DFT results

[LAK on r2SCAN geometries] amorphous In-Ga-Zn-O (In:Ga:Zn = 1:3:6), Zn atom (bonded to 5 O; to 4 O without the defect; 3.74 Å from the defect) at an O vacancy holding one H (charge +1; as H on metal; the missing O was bonded to 1 Ga and 3 Zn; nearest metals Ga at 1.7 Å, Zn at 2.0 Å, Zn at 2.1 Å, Zn at 2.6 Å and Zn at 3.4 Å) (remark: such values missed their lab check; a learned potential made the glass): ⁶⁷Zn NMR quadrupolar coupling parameter C_Q = 14.5 MHz